## Co3PtN (space group No. 221)
r²SCAN results
remark: without LO-TO splitting
highest-frequency Γ mode without LO–TO splitting: 600 cm⁻¹